Computed values

With r²SCAN+rVV10, we obtain for the band of the Hf-Cl stretch of Cl bonded to Hf (mixed with the Cu-O stretch of O bonded to three Cu and Hf; one mode per cell) at the reacting site after the step HfCl4 → HfCl3* + Cl* on bare (111) facet of Cu₂O (in-plane cell area of 1.2 nm²) (remark: such values missed their lab check in r2SCAN+rVV10; another termination may be more stable; the product may have lower forms; less sure, as it couples to atoms that were held) a vibrational frequency in the harmonic approximation of 373 1/cm.

With GGA-PBEsol, we obtain for the band of the C-C stretch of CH3 bonded to C (mixed with the N-C stretch of CH2 bonded to C and N; the 3rd highest in wavenumber of 3 such; one mode per cell) at the reacting site after the step Hf(NEtMe)4 → Hf(NEtMe)3* + NEtMe* on bare buckled-dimer Ge(100)-p(2×2) surface (in-plane cell area of 1.3 nm²) (remark: another conformer than in r2SCAN+rVV10; the product may have lower forms) a vibrational frequency in the harmonic approximation of 869 1/cm.

With HSE06 at r²SCAN's lattice, we obtain for a Ge–Mg defect pair (Ge_{Ga}–Mg_{Ga}) in hexagonal GaN (charge 0, C1 symmetry, local vibrational mode: the highest of 4, mostly of atoms other than the defect's Mg) (remark: may lie within the host's longitudinal optical band) a vibrational frequency in the harmonic approximation of 765 1/cm.

With r²SCAN+rVV10, we obtain for a gain peak (mostly the O-H stretch of hydrogen-bonded OH bonded to Si) in the infrared difference spectrum (after less before, reacting groups only, field normal to the surface, 20 cm-1 line width) of the step O-Hf(OMe)3* → O-HfH(OMe)2* + H2C=O (earlier: Hf(OMe)4 monomer binds at O-H and loses OMe as MeOH) on α-cristobalite SiO₂(101) surface with 4.9 single silanol groups per nm² (in-plane cell area of 1.6 nm²) (remark: such values missed their lab check in r2SCAN+rVV10; the product may have lower forms) a vibrational frequency in the harmonic approximation of 3264 1/cm.

With GGA-PBEsol, we obtain for the band of the up-and-down vibration of H bonded to three Mo (mixed with the in-plane vibration of H bonded to three Mo; one mode per cell) at the reacting site before the step SiH3* → SiH2* + H* (earlier: SiH4 dissociates at its bond to H) on pristine Mo(110) (in-plane cell area of 1.1 nm²) (remark: such values missed their lab check in r2SCAN+rVV10) a vibrational frequency in the harmonic approximation of 1226 1/cm.

Calculations on an O–vacancy defect pair (O_{F}–V_{F}) in cubic CaF₂ (charge +1, C2v symmetry, local vibrational mode: the only one) with RPBE at r²SCAN's lattice (remark: may lie within the host's longitudinal optical band) yield a vibrational frequency in the harmonic approximation of 455 1/cm.

With GGA-PBEsol, we obtain for the band of the bend of OH bonded to two Al (the highest in wavenumber of 3 such; 2 modes per cell) at the reacting site after the step O-H* + (O)2HfCl2* → (O)3HfCl* + HCl (earlier: HfCl4 binds at O-H and loses Cl as HCl, then the grafted group loses Cl as HCl to another O-H) on hydroxylated (0001) surface of α-Al₂O₃ at a bridging OH coverage of 15.3 nm⁻² (in-plane cell area of 1.4 nm²) (remark: such values missed their lab check in r2SCAN+rVV10; the product may have lower forms) a harmonic vibrational frequency (intensity-weighted average) of 1051 1/cm.

Calculations on a Mo–H defect pair (Mo_{W}–Hᵢ) in tungstenite (WS₂) [P6₃/mmc, hexagonal] (2H polytype, at the measured lattice, charge -1, Cs symmetry, local vibrational mode: the 2nd highest of 4, a bend or wag of H across its bond to S) with r²SCAN yield a vibrational frequency in the harmonic approximation of 830 1/cm, a wavenumber ν̃ in the harmonic approximation for ²H on the defect's H site of 595 1/cm and a harmonic vibrational wavenumber after ³²S → ³⁴S substitution of one S atom 1.45 Å from the H of the defect of 829 1/cm.

Calculations on Nb on Zr's site next to Si on Zr's site in monoclinic ZrO2 [P21/c] (charge +1, C1 symmetry, local vibrational mode: the 2nd highest of 2, mainly a stretch of O-Si) with PBEsol at r²SCAN's lattice (remark: its lab check passed, but had no case like this) yield a vibrational frequency in the harmonic approximation of 838 1/cm.

Calculations on a vacancy of B next to interstitial H in cubic BAs [F-43m] (charge 0, C3v symmetry, local vibrational mode: the 2nd highest of 2, a bend or wag of H across its bond to As, 2-fold degenerate, in a phonon gap) with HSE06 at r²SCAN's lattice (remark: its lab check passed, but had no case like this) yield a harmonic mode frequency ω (64-site supercell, Brillouin zone sampled at one point) of 534 1/cm.

Calculations on the band of the Ga-O stretch of O bonded to Ga and Mo (one mode per cell) at the reacting site after the step MoO2Cl2 → MoO2Cl* + Cl* on bare β-Ga2O3(010) (1.4 nm² cell) with r²SCAN+rVV10 (remark: such values missed their lab check in r2SCAN+rVV10; other bonds also changed, which the equation doesn't show; the product may have lower forms) yield a vibrational frequency in the harmonic approximation of 499 1/cm.

With r²SCAN+rVV10, we obtain for a gain peak (mostly the symmetric As-H stretch of AsH2 bonded to Ge) in the infrared difference spectrum (after less before, reacting groups only, field normal to the surface, 20 cm-1 line width) of the step AsH3(g) → AsH2* + H* (at two bonded surface atoms (bare Ge and bare Ge)) on otherwise H-covered Si(110) (1.3 nm² cell) (remark: the product may have lower forms) a vibrational frequency in the harmonic approximation of 2165 1/cm.

With rev-vdW-DF2, we obtain for the band of the Mo-O stretch of O bonded to Ga and Mo (mixed with the Ga-O stretch of O bonded to Ga and Mo; bend of OH bonded to two Zn; one mode per cell) at the reacting site before the step O-H* + O-MoO2Cl* → (O)2MoO2* + HCl (earlier: MoO2Cl2 binds at O-H and loses Cl as HCl) on amorphous InGaZnO₄ slab bearing 6.9 OH per square nanometer of surface (in-plane cell area of 1.2 nm²) (remark: such values missed their lab check in r2SCAN+rVV10; one small patch, and a learned potential made the glass) a vibrational frequency in the harmonic approximation of 809 1/cm.

Calculations on the band of the bend of CH bonded to two C and two W (mixed with the bend of CH bonded to two C and three W; the 4th highest in wavenumber of 5 such; one mode per cell) at the reacting site after the step RuCp2 → Ru(C5H5)* + C5H5* on bare W(110) (1.1 nm² cell) with rev-vdW-DF2 (remark: such values missed their lab check in r2SCAN+rVV10; the product may have lower forms) yield a vibrational frequency in the harmonic approximation of 778 1/cm.

Calculations on an Al–Si defect pair (Al_{Y}–Si_{Y}) in C-type Y₂O₃ (charge +1, C1 symmetry, local vibrational mode: the 2nd highest of 5, mainly a stretch of O-Si) with RPBE at r²SCAN's lattice (remark: its lab check passed, but had no case like this) yield a vibrational frequency in the harmonic approximation of 762 1/cm.

Calculations on the band of the antisymmetric Si-N stretch of NH2 bonded to two Si (one mode per cell) at the reacting site after the step N-MoCl4* + NH3 → N-MoCl3(NH2)* + HCl (earlier: MoCl5 binds at N-H and loses Cl as HCl; one surface proton had also moved) on β-Si₃N₄(0001) with 6.0 NH₂/nm² and 6.0 NH/nm² (in-plane cell area of 1.5 nm²) with rev-vdW-DF2 (remark: such values missed their lab check in r2SCAN+rVV10; the product may have lower forms; less sure, as it couples to atoms that were held) yield a vibrational frequency in the harmonic approximation of 717 1/cm.

With rev-vdW-DF2, we obtain for the band of the O-H stretch of hydrogen-bonded OH bonded to two Hf (the higher in wavenumber of 2 such; one mode per cell) at the reacting site after the step O-H* + O-HfCl3* → (O)2HfCl2* + HCl (earlier: HfCl4 binds at O-H and loses Cl as HCl; one surface proton had also moved) on hydroxylated monoclinic HfO2(001), with 7.6 bridging OH per nm² (1.1 nm² cell) (remark: such values missed their lab check in r2SCAN+rVV10; the product may have lower forms) a vibrational frequency in the harmonic approximation of 3166 1/cm.

Calculations on the band of the rock of CH3 bonded to Pt (6 modes per cell) at the reacting site after the step Pt(MeCp)Me3 → C9H15Pt* + H* (Pt(MeCp)Me3 dissociates at a C-H bond of the ring's methyl) on Ru(0001), with a quarter layer of O in hcp hollows (2×2) (1.0 nm² cell) with GGA-PBEsol (remark: such values missed their lab check in r2SCAN+rVV10; the product may have lower forms) yield a harmonic vibrational frequency (intensity-weighted average) of 841 1/cm.

Calculations on the band of the Al-O stretch of OH bonded to Al (mixed with the motion of the slab's own bonds; the lower in wavenumber of 2 such; 8 modes per cell) on AlN(0001) surface with 75% of the surface Al sites terminated by OH and 25% by H₂O (in-plane cell area of 1.0 nm²) with GGA-PBEsol (remark: the slab has an unscreened polarization field) yield a harmonic vibrational frequency (intensity-weighted average) of 683 1/cm.

With PBEsol at r²SCAN's lattice, we obtain for a Mg–H defect pair (Mg_{Ti}–Hᵢ) in antiferrodistortive SrTiO₃ (charge -1, Cs symmetry, local vibrational mode: the 3rd highest of 3, a bend or wag of H across its bond to O) (remark: the perfect host has unstable modes in r2SCAN) a vibrational frequency in the harmonic approximation of 997 1/cm.

With r²SCAN, we obtain for an Al–Mg defect pair (Al_{Zn}–Mg_{Zn}) in wurtzite ZnO [P6₃mc, hexagonal] (charge +1, Cs symmetry, local vibrational mode: the 4th highest of 9, mostly of atoms other than the defect's Al and Mg) (remark: its lab check passed, but had no case like this) a vibrational frequency in the harmonic approximation of 660 1/cm.

Calculations on the band of the twist of CH2 bonded to C and N (3 modes per cell) at the reacting site after the step Si-H* + Hf(NEtMe)4 → Si-Hf(NEtMe)3* + HNEtMe on Si₀.₅Ge₀.₅(100)-(2×1):H (one H bonded to each dimer atom) (in-plane cell area of 1.2 nm²) with rev-vdW-DF2 (remark: one random arrangement of the alloy; the product may have lower forms) yield a harmonic vibrational frequency (intensity-weighted average) of 1290 1/cm.

With r²SCAN, we obtain for a Si–vacancy defect pair (Si_{Hf}–V_{Hf}) in ordered Hf₀.₅Zr₀.₅O₂ [Pc, monoclinic] (polar orthorhombic phase, Hf and Zr in alternate (001) planes, charge -4, C1 symmetry, local vibrational mode: the 2nd highest of 3, mainly a stretch of O-Si) (remark: its lab check passed, but had no case like this) a vibrational frequency in the harmonic approximation of 872 1/cm, a harmonic vibrational frequency with silicon-30 substituted for the defect's silicon-28 atom of 864 1/cm and an ω_harm (¹⁶O→¹⁸O, one O at 1.65 Å from defect Si) of 850 1/cm.

Calculations on a Si–vacancy defect pair (Si_{Hf}–V_{Hf}) in HfSiO₄ [I4₁/amd, tetragonal] (charge -4, C2 symmetry, local vibrational mode: the highest of 3 found about its light atoms, in a phonon gap) with RPBE at r²SCAN's lattice (remark: its lab check passed, but had no case like this) yield a vibrational frequency in the harmonic approximation of 778 1/cm.

With rev-vdW-DF2, we obtain for the band of the Ga-O stretch of OH bonded to Ga (6 modes per cell) on GaAs(110) fully covered with Ga–OH and As–H groups (one adsorbate per top-layer Ga or As) (in-plane cell area of 1.4 nm²) a harmonic vibrational frequency (intensity-weighted average) of 598 1/cm.